{"formula": "flat, uncovered (210) face of NiAl in the CsCl structure, ending in a layer of Ni atoms", "case": "primitive surface cell", "xc": "DFT-r2SCAN", "first interlayer spacing relaxation (negative if contracted) [%]": -35.2}
{"formula": "Mo/Si-terminated A15 Mo3Si(100) with a flat, clean surface", "case": "95 Å² surface cell", "xc": "DFT-r2SCAN", "first interlayer spacing relaxation (negative if contracted) [%]": -28.2}
{"formula": "silicon-terminated (10-11) surface of C40 NbSi2, flat and clean", "case": "cut with its top layer 0.50 Å above the next (Nb/Si) layer, primitive surface cell", "xc": "DFT-r2SCAN", "first interlayer spacing relaxation (negative if contracted) [%]": 0.8}
{"formula": "Rh-terminated Pnma Rh2Si(001) with a flat, clean surface", "case": "cut with its top layer 0.66 Å above the next (Si) layer, primitive surface cell", "xc": "DFT-r2SCAN", "first interlayer spacing relaxation (negative if contracted) [%]": -10.6}